Calculated properties

With PET-MAD-S 1.6 (machine-learned potential), we obtain for tetragonal CNTaV (P4/mmm, no. 123) a shear modulus (Hill average) of 129.7 GPa, a Young's modulus (Hill average) of 338.5 GPa, an elastic constant C11 of 466.7 GPa, an elastic constant C12 of 317.4 GPa, an elastic constant C13 of 106.0 GPa and an elastic constant C33 of 614.4 GPa.
Calculations on rhombohedral BiCa₄Cu₂Pb (R-3m, no. 166) with PET-OMAD-S (machine-learned potential) yield a shear modulus (Hill average) of 20.81 GPa, a Young's modulus (Hill average) of 53.19 GPa, an elastic constant C11 of 71.25 GPa, an elastic constant C12 of 28.51 GPa, an elastic constant C13 of 25.28 GPa and an elastic constant C33 of 60.44 GPa.
With LDA, we obtain for hexagonal GaSeTeTl (P-6m2, no. 187) (remark: doubtful) a shear modulus (Hill average) of 14.52 GPa, a Young's modulus (Hill average) of 37.68 GPa, an elastic constant C11 of 64.45 GPa, an elastic constant C12 of 23.81 GPa, an elastic constant C13 of 15.87 GPa and an elastic constant C33 of 45.23 GPa.
Calculations on monoclinic FeMn₂Ni (P2/m, no. 10) with PET-OMat-S (machine-learned potential) yield a shear modulus (Hill average) of 90.91 GPa, a Young's modulus (Hill average) of 211.8 GPa, a Poisson's ratio (Hill average) of 0.165, a longitudinal speed of sound in a polycrystal of 5.198 km/s, a transverse speed of sound in a polycrystal of 3.293 km/s and an elastic Debye temperature of 483.2 K.
Calculations on rhombohedral MgSeSrTe (R3m, no. 160) with PET-OMat-S (machine-learned potential) yield a shear modulus (Hill average) of 20.18 GPa, a Young's modulus (Hill average) of 52.25 GPa, an elastic constant C11 of 64.95 GPa, an elastic constant C12 of 32.74 GPa, an elastic constant C13 of 27.97 GPa and an elastic constant C33 of 73.97 GPa.
Calculations on monoclinic ordered IrAuGa₁.₅Al₁.₅ (Pm, no. 6) with PET-MAD-S 1.6 (machine-learned potential) yield a shear modulus (Hill average) of 55.02 GPa and a Young's modulus (Hill average) of 145.1 GPa.
Calculations on monoclinic ordered W₀.₅Mo₀.₅O₃ (P2₁, no. 4) with SevenNet-0 (machine-learned potential) yield a shear modulus (Hill average) of 45.48 GPa, a Young's modulus (Hill average) of 105.2 GPa, a Poisson's ratio (Hill average) of 0.157, a longitudinal speed of sound in a polycrystal of 4.550 km/s, a transverse speed of sound in a polycrystal of 2.904 km/s and an elastic Debye temperature of 390.0 K.
With PET-OMat-S (machine-learned potential), we obtain for monoclinic CGeSn₆ (Cm, no. 8) a shear modulus (Hill average) of 17.48 GPa, a Young's modulus (Hill average) of 46.00 GPa, a Poisson's ratio (Hill average) of 0.316, a longitudinal speed of sound in a polycrystal of 3.391 km/s, a transverse speed of sound in a polycrystal of 1.760 km/s and an elastic Debye temperature of 190.2 K.
With PBEsol, we obtain for cubic thallium lead iodide (Pm-3m, no. 221) a shear modulus (Hill average) of 6.02 GPa, a Young's modulus (Hill average) of 16.26 GPa, an elastic constant C11 of 46.56 GPa, an elastic constant C12 of 4.04 GPa, an elastic constant C44 of 1.62 GPa and a Poisson's ratio (Hill average) of 0.351.
With r2SCAN, we obtain for rhombohedral yttrium orthoaluminate (R32, no. 155) a shear modulus (Hill average) of 81.25 GPa, a Young's modulus (Hill average) of 213.0 GPa, an elastic constant C11 of 333.6 GPa, an elastic constant C12 of 160.0 GPa and an elastic constant C13 of 124.2 GPa.
Calculations on orthorhombic Mg₃SSeTe (Imm2, no. 44) with PET-OMat-S (machine-learned potential) yield a shear modulus (Hill average) of 15.56 GPa, a Young's modulus (Hill average) of 41.73 GPa, a Poisson's ratio (Hill average) of 0.341, a longitudinal speed of sound in a polycrystal of 4.567 km/s, a transverse speed of sound in a polycrystal of 2.242 km/s and an elastic Debye temperature of 247.3 K.
Calculations on In3AlN4 (P3m1) with GFN1-xTB (tight binding) yield a shear modulus (Hill average) of 30.01 GPa, a Young's modulus (Hill average) of 80.07 GPa, an elastic constant C11 of 123.4 GPa, an elastic constant C12 of 59.48 GPa, an elastic constant C13 of 55.11 GPa and an elastic constant C33 of 137.5 GPa.
Calculations on cubic Au₄Ni (Im-3m, no. 229) with PET-OMat-S (machine-learned potential) yield a shear modulus (Hill average) of 27.38 GPa, a Young's modulus (Hill average) of 75.92 GPa, an elastic constant C11 of 125.7 GPa, an elastic constant C12 of 104.1 GPa, an elastic constant C44 of 50.15 GPa and a Poisson's ratio (Hill average) of 0.386.
With SevenNet-l3i5+D3(BJ) (machine-learned potential), we obtain for trigonal GeO₆Zr₂ (P-3m1, no. 164) a shear modulus (Hill average) of 65.52 GPa, a Young's modulus (Hill average) of 180.1 GPa, an elastic constant C11 of 314.3 GPa, an elastic constant C12 of 191.8 GPa, an elastic constant C13 of 210.8 GPa and an elastic constant C33 of 296.8 GPa.
Calculations on Nb3N2 (R-3m) with SevenNet-l3i5 (machine-learned potential) yield a shear modulus (Hill average) of 66.55 GPa, a Young's modulus (Hill average) of 179.2 GPa, an elastic constant C11 of 281.0 GPa, an elastic constant C12 of 117.0 GPa, an elastic constant C13 of 167.0 GPa and an elastic constant C33 of 294.0 GPa.
With MACE-MPA-0+D3(BJ) (machine-learned potential), we obtain for SnGe2SiO8 (Pmmm) a shear modulus (Hill average) of 126.0 GPa and a Young's modulus (Hill average) of 317.2 GPa.
Calculations on monoclinic O₇Sc₂SiSn (Cm, no. 8) with SevenNet-l3i5 (machine-learned potential) yield a shear modulus (Hill average) of 48.11 GPa, a Young's modulus (Hill average) of 127.0 GPa, a Poisson's ratio (Hill average) of 0.320, a longitudinal speed of sound in a polycrystal of 6.778 km/s, a transverse speed of sound in a polycrystal of 3.488 km/s and an elastic Debye temperature of 490.7 K.
With PET-OMat-S (machine-learned potential), we obtain for trigonal SSe₂Te₃Zn₆ (P3m1, no. 156) a shear modulus (Hill average) of 23.60 GPa, a Young's modulus (Hill average) of 60.99 GPa, an elastic constant C11 of 85.22 GPa, an elastic constant C12 of 32.78 GPa, an elastic constant C13 of 27.40 GPa and an elastic constant C33 of 94.60 GPa.
Calculations on orthorhombic Bi₂Se₄Sn (Cmme, no. 67) with GFN1-xTB (tight binding) yield a shear modulus (Hill average) of 36.95 GPa, a Young's modulus (Hill average) of 96.02 GPa, a highest zone-centre vibration of the computed cell of 198.2 cm⁻¹, an energy relative to the I-4m2 order of 16.32 meV/atom, a Poisson's ratio (Hill average) of 0.299 and a longitudinal speed of sound in a polycrystal of 4.031 km/s.
Calculations on Mg5Co9As7 (P-6) with PET-OMat-S (machine-learned potential) yield a shear modulus (Hill average) of 41.54 GPa, a Young's modulus (Hill average) of 112.2 GPa, an elastic constant C11 of 181.9 GPa, an elastic constant C12 of 107.1 GPa, an elastic constant C13 of 96.45 GPa and an elastic constant C33 of 166.4 GPa.
Calculations on HgCdS2 (P3m1) with PET-OMat-S (machine-learned potential) yield a shear modulus (Hill average) of 16.44 GPa, a Young's modulus (Hill average) of 44.57 GPa, an elastic constant C11 of 73.90 GPa, an elastic constant C12 of 42.99 GPa, an elastic constant C13 of 35.89 GPa and an elastic constant C33 of 85.24 GPa.
With GFN1-xTB (tight binding), we obtain for trigonal ordered AlP₀.₅As₀.₅ (P3m1, no. 156) a shear modulus (Hill average) of 32.82 GPa, a Young's modulus (Hill average) of 84.96 GPa, an elastic constant C11 of 121.0 GPa, an elastic constant C12 of 47.49 GPa, an elastic constant C13 of 38.55 GPa and an elastic constant C33 of 128.5 GPa.
Calculations on orthorhombic ordered Cd₀.₂Hg₀.₄Zn₀.₄S (Imm2, no. 44) with Stillinger-Weber (force field) yield a shear modulus (Hill average) of 27.95 GPa, a Young's modulus (Hill average) of 74.33 GPa, a Poisson's ratio (Hill average) of 0.330, a longitudinal speed of sound in a polycrystal of 4.340 km/s, a transverse speed of sound in a polycrystal of 2.187 km/s and an elastic Debye temperature of 257.2 K.
With MACE-MPA-0 (machine-learned potential), we obtain for As (Pm-3m) a shear modulus (Hill average) of 43.53 GPa, a Young's modulus (Hill average) of 111.3 GPa, an elastic constant C11 of 217.2 GPa, an elastic constant C12 of 17.38 GPa and an elastic constant C44 of 23.03 GPa. When As (R-3m) is measured, the Young's modulus is 75.8 GPa.